Computed values

AgErCaTe3 in P21/m, no. 11; r2SCAN+rVV10; electron density of states mass: 0.46 m_e; effective density of conduction states at 300 K: 7.8e+18 per cm³; distance to the next conduction band: 0.29 eV; hole mass: 0.43 m_e; hole density of states mass: 0.70 m_e; effective density of valence states at 300 K: 1.5e+19 per cm³
Hf2SeS3 in P-3m1, no. 164; r2SCAN+rVV10; electron density of states mass: 0.61 m_e; effective density of conduction states at 300 K: 1.2e+19 per cm³; distance to the next conduction band: 0.17 eV; hole mass: 0.73 m_e; hole density of states mass: 2.8 m_e; effective density of valence states at 300 K: 1.2e+20 per cm³
PtSrBr4 in I-4m2, no. 119; r2SCAN+rVV10; electron density of states mass: 1.5 m_e; effective density of conduction states at 300 K: 4.6e+19 per cm³; distance to the next conduction band: 3.33 eV; hole mass: 2.6 m_e; hole density of states mass: 8.2 m_e; effective density of valence states at 300 K: 5.9e+20 per cm³
LiBSe3 in P-1, no. 2; r²SCAN; electron density of states mass: 2.1 m_e; effective density of conduction states at 300 K: 7.7e+19 per cm³; distance to the next conduction band: 0.61 eV; hole mass: 1.1 m_e; hole density of states mass: 2.6 m_e; effective density of valence states at 300 K: 1.1e+20 per cm³